Calculated properties

A surface Si atom (bonded to 3 N, and to C of the adsorbate; 0.5 Å above the adsorbate-free surface's top heavy atom; one of 2 alike) beside reacted InMe3 (split into CH3In (on N) and 2 × CH3 (on Si)) on pristine β-Si3N4(10-10) (adsorption density 0.76 nm⁻²) was studied in PBEsol ΔSCF on r²SCAN+rVV10 geometries (remark: its lab check passed, but had no case like this; other products may be lower), where its Si 2p3/2 core ionization energy (relative to the vacuum level of the surface with no adsorbate, calibrated using one experimental peak) equals 107.35 eV and its XPS chemical shift of Si 2p3/2 from the substrate component equals 0.08 eV. A Si atom (in Cl5Si2; bonded to 2 Cl and Si, and to O of the surface) of the adsorbed product of the step O-H* + Si2Cl6 → O-Si(SiCl3)Cl2* + HCl (SiCl3 = trichlorosilyl) on non-crystalline Al2O3 carrying 7.2 OH per nm² of surface (adsorption density 0.90 nm⁻²) was studied in r²SCAN ΔSCF on r²SCAN+rVV10 geometries (remark: its lab check passed, but had no case like this; one small patch, and a learned potential made the glass; the surface is metastable, as it has a lower form; the product may have lower forms), where its Si 2p3/2 core ionization energy (relative to the vacuum level of the surface with no adsorbate, calibrated using one experimental peak) equals 107.35 eV. Within HSE06 ΔSCF on r²SCAN+rVV10 geometries, a Si atom (in Cl3Si; bonded to 3 Cl, and to 2 N of the surface) of the adsorbed product of the step N-H* + SiCl4 → N-SiCl3* + HCl on AlN(10-10) with one NH2 on each surface Al atom and one H on each surface N atom (adsorption density 1.08 nm⁻²) (remark: its lab check passed, but had no case like this; the product may have lower forms) is found to have a Si 2p3/2 core ionization energy (relative to the vacuum level of the surface with no adsorbate, calibrated using one experimental peak) of 106.46 eV. A Si atom (in Cl4Si2; bonded to 2 Cl and Si, and to O of the surface; Si-Cl 2.05 to 2.09 Å, Si-Si 2.36 Å, Si-surface O 1.64 Å) of reacted Si2Cl6 (split into Cl4Si2 (on O) and 2 × Cl (on Ga)) on pristine β-Ga2O3(010) (adsorption density 0.73 nm⁻²) was studied in PBEsol ΔSCF on r²SCAN+rVV10 geometries (remark: its lab check passed, but had no case like this; the surface is metastable, as it has a lower form; other products may be lower), where its Si 2p3/2 core ionization energy (relative to the vacuum level of the surface with no adsorbate, calibrated using one experimental peak) equals 107.62 eV. Within PBEsol ΔSCF on r²SCAN+rVV10 geometries, a surface Si atom (bonded to O and 2 Ge, and to C of the adsorbate; 1.3 Å below the adsorbate-free surface's top heavy atom) beside reacted C2H4 (inserted into a surface Ge-Si bond) on dimer-reconstructed Si0.5Ge0.5(100) bearing OH on Si and H on Ge in all dimers, in an alternating left-right pattern along the row (adsorption density 0.82 nm⁻²) (remark: one random arrangement of the alloy; other products may be lower) is found to have a Si 2p3/2 core ionization energy (relative to the vacuum level of the surface with no adsorbate, calibrated using one experimental peak) of 104.61 eV and a XPS chemical shift of Si 2p3/2 from the substrate component of 0.85 eV. A Si atom (in C3H9Si; bonded to 3 C, and to C of the surface) of the adsorbed product of the step C-H* + SiMe3(NMe2) → C-SiMe3* + HNMe2 on diamond(111)-H, every outermost C atom singly capped by H (adsorption density 1.14 nm⁻²) was studied in PBEsol ΔSCF on r²SCAN+rVV10 geometries (remark: its lab check passed, but had no case like this; the product may have lower forms), where its Si 2p3/2 core ionization energy (relative to the vacuum level of the surface with no adsorbate, calibrated using one experimental peak) equals 104.54 eV. Within r²SCAN ΔSCF on r²SCAN+rVV10 geometries, a Si atom (in Cl3Si; bonded to 3 Cl, and to As of the surface) of the adsorbed product of the step Si2Cl6 → SiCl3* + SiCl3* (SiCl3 = trichlorosilyl) on bare GaAs(110) (coverage 0.74 per nm²) (remark: its lab check passed, but had no case like this; the product may have lower forms) is found to have a Si 2p3/2 core ionization energy (relative to the vacuum level of the surface with no adsorbate, calibrated using one experimental peak) of 107.84 eV.